DFT results

GdMn2Si2 (100) surface in No. 139, slab thickness = 7.7 Å by HSE06 hybrid DFT -> density of states within about 0.2 eV of the Fermi level 0.327 states/eV per atom, spin polarisation near the Fermi level 31.08 %, largest spin moment on one atom 7.312 μB
Pd8Zn2As in No. 71, neutral Zn-on-Pd antisite (next to 8 Pd and 4 Zn), supercell size: 33 atoms by DFT (PBEsol) -> density of states within about 0.4 eV of the Fermi level 0.410 states/eV per atom
L12 MnNi3, Be replacing Ni, site fraction 1/24 by r2SCAN meta-GGA -> substitution energy -0.1 eV
TaSnSe2 in P-6m2, (11-20) surface, 10.2 Å film by r2SCAN meta-GGA -> surface energy 0.8 J/m2
Ti2Ni-type Hf2Rh, neutral Hf-on-Rh antisite, Rh-rich case, periodic cell with 24 atoms by PET-OMat-S (machine-learned potential) -> formation energy 3.0 eV
Y2PtAg (110) surface in No. 123, slab thickness = 7.4 Å by r²SCAN+SOC -> work function 3.2 eV
MgInBr3 (010) surface in No. 62, slab thickness = 5.9 Å by HSEsol -> theoretical band gap 4.1 eV
In4Ga3N7 in I-4m2 by DFT (PBEsol) -> bulk modulus 155 GPa
Ba2AuSn3 in No. 69, Pt replacing Au, site fraction 1/4 by HSE06 hybrid DFT -> substitution energy -0.4 eV
Ir3Zn in No. 187, neutral Ir vacancy defect (next to 9 Ir and 3 Zn), supercell size: 36 atoms by r2SCAN meta-GGA -> mean outward shift of the defect site's first shell of neighbours -0.032 Å, largest shift of a host atom 0.067 Å
K2SnTeO6 in No. 146, neutral K interstitial, relative to the pure elements, supercell of 40 atoms by DFT (PBEsol) -> formation energy -0.3 eV
Sc2HfZr2Co2 in No. 1 by r2SCAN meta-GGA -> density of states within about 0.4 eV of the Fermi level 1.072 states/eV per atom, energy of mixing from Sc2Zr3Co2 and Sc2Hf3Co2 in the C2/m structure 1.325 meV/atom